First-principles data

## MgAgSe2O6 (space group C2/m), neutral O interstitial, 30-atom cell
r²SCAN+D3(BJ) results
DOS within ~0.4 eV of E_F: 0.203 states/eV per atom